{"compound": "Ge dangling bond backed by two Si and one Ge near the interface of SiO2 on relaxed Si0.5Ge0.5(001)", "system": "0.9 Å into the Si0.5Ge0.5 from interface 1, total charge 0, reaction: Ge-H + H′2 → Ge-H′ + HH′", "method": "r²SCAN", "remark": "one path at one site in one model; HSE06 and r2SCAN have different tops; the same calculation in HSE06 missed its lab check", "forward activation energy [eV]": 3.37, "reverse reaction barrier [eV]": 3.37}
{"compound": "a Si dangling bond (backed by two C and one N) near the interface of nitrided SiO2 on 4H-SiC(11-20)", "system": "0.6 Å into the 4H-SiC from interface 1, total charge 0, reaction: Si-H + NH3 → Si-NH2 + H2", "method": "HISS", "remark": "one path at one site in one model; the bonds that change differ from those named; not checked against measurements", "forward activation energy [eV]": 0.92, "reverse reaction barrier [eV]": 1.58}